DFT results

Formula	Space group	Functional	Volume [Å³/atom]
Sr-Y-Ni compound SrY<sub>2</sub>Ni<sub>9</sub>	No. 166	r²SCAN	14.5
Pd-Cu-In compound Pd<sub>2</sub>CuIn	No. 59	r²SCAN	15.2